Simulation summary

CaGaSiH [P3m1, no. 156]; r2SCAN meta-GGA; minimum optical phonon frequency ω_min at the Γ point (imaginary modes negative) 153.7 cm-1
YScN₂ [P4/mmm, no. 123]; DFT-LDA; minimum optical phonon frequency ω_min at the Γ point (imaginary modes negative) -131.7 cm-1
MgCdPb₂O₄ [Pm, no. 6]; DFT (PBE); minimum optical phonon frequency ω_min at the Γ point (imaginary modes negative) 45.60 cm-1; direction-averaged optical dielectric constant 4.758; orientationally averaged refractive index in the long-wavelength limit 2.181
GaAlB₂N₄ [P3m1, no. 156]; PET-MAD-S 1.6 (machine-learned potential); minimum optical phonon frequency ω_min at the Γ point (imaginary modes negative) 78.53 cm-1
PbZnTe2 [P3m1]; DFT-LDA; minimum optical phonon frequency ω_min at the Γ point (imaginary modes negative) 18.18 cm-1
InTe [R3m, no. 160], same cell size and shape as InSe; PET-MAD-S 1.6+D3(BJ) (machine-learned potential); minimum optical phonon frequency ω_min at the Γ point (imaginary modes negative) 34.58 cm-1
InGaAsSb [Pmm2, no. 25], biaxially strained by +2.4% in the (001) plane, cell otherwise fixed; PET-MAD-S 1.6 (machine-learned potential); minimum optical phonon frequency ω_min at the Γ point (imaginary modes negative) 60.18 cm-1
GaBAsSb [P3m1, no. 156]; AM05; minimum optical phonon frequency ω_min at the Γ point (imaginary modes negative) 33.51 cm-1